Ga3Sb2As [Cmc21]
functional: r2SCAN+rVV10
conduction-band density of states effective mass: 0.22 m0
effective electron mass m_n* in the direction of lowest mass: 0.09 m0
effective electron mass m_n* in the direction of largest mass: 0.68 m0
energy of the next band above the CBM at the same k-point, relative to the CBM: 0.03 eV
m*_DOS,h: 0.57 m0
lowest hole effective mass in any crystal direction: 0.34 m0

orthorhombic HgCuSI [Pmc21]
functional: r2SCAN+D4
conduction-band density of states effective mass: 0.23 m0
minimum energy separation to the next conduction band for states near the CBM: 0.53 eV
effective electron mass m_n* in the direction of lowest mass: 0.19 m0
effective electron mass m_n* in the direction of largest mass: 0.31 m0
energy of the next band above the CBM at the same k-point, relative to the CBM: 0.66 eV
m*_DOS,h: 2.92 m0

CsMo2SbO8 [Pcc2]
functional: r2SCAN meta-GGA
conduction-band density of states effective mass: 6.14 m0
effective electron mass m_n* in the direction of lowest mass: 2.17 m0
effective electron mass m_n* in the direction of largest mass: 13.82 m0
energy of the next band above the CBM at the same k-point, relative to the CBM: 0.08 eV
m*_DOS,h: 2.62 m0
lowest hole effective mass in any crystal direction: 0.63 m0

monoclinic Nb2O5 [C2]
functional: r2SCAN meta-GGA
conduction-band density of states effective mass: 2.05 m0
effective electron mass m_n* in the direction of lowest mass: 0.84 m0
effective electron mass m_n* in the direction of largest mass: 2.31 m0
energy of the next band above the CBM at the same k-point, relative to the CBM: 1.14 eV
m*_DOS,h: 1.71 m0
lowest hole effective mass in any crystal direction: 0.52 m0
experiment: Nb2O5 (phase not stated): electron mass = 3 m_e (density-of-states)

tetragonal MnLiCsS2 [I-4m2]
functional: r2SCAN meta-GGA
conduction-band density of states effective mass: 3.57 m0
effective electron mass m_n* in the direction of lowest mass: 1.41 m0
effective electron mass m_n* in the direction of largest mass: 7.04 m0
energy of the next band above the CBM at the same k-point, relative to the CBM: 0.24 eV
m*_DOS,h: 1.28 m0
lowest hole effective mass in any crystal direction: 1.27 m0

tetragonal Ag2KSbS4 [I-42m]
functional: r2SCAN+rVV10
conduction-band density of states effective mass: 0.26 m0
effective electron mass m_n* in the direction of lowest mass: 0.26 m0
effective electron mass m_n* in the direction of largest mass: 0.32 m0
energy of the next band above the CBM at the same k-point, relative to the CBM: 2.14 eV
m*_DOS,h: 0.59 m0
lowest hole effective mass in any crystal direction: 0.49 m0

orthorhombic AlInS3 [Cmc21]
functional: r2SCAN+rVV10
conduction-band density of states effective mass: 0.38 m0
effective electron mass m_n* in the direction of lowest mass: 0.34 m0
effective electron mass m_n* in the direction of largest mass: 0.47 m0
energy of the next band above the CBM at the same k-point, relative to the CBM: 0.91 eV
m*_DOS,h: 4.90 m0
lowest hole effective mass in any crystal direction: 0.85 m0

orthorhombic ZnSrO2 [Pnma]
functional: r2SCAN meta-GGA
conduction-band density of states effective mass: 0.34 m0
effective electron mass m_n* in the direction of lowest mass: 0.31 m0
effective electron mass m_n* in the direction of largest mass: 0.39 m0
energy of the next band above the CBM at the same k-point, relative to the CBM: 1.68 eV
m*_DOS,h: 7.15 m0
lowest hole effective mass in any crystal direction: 0.83 m0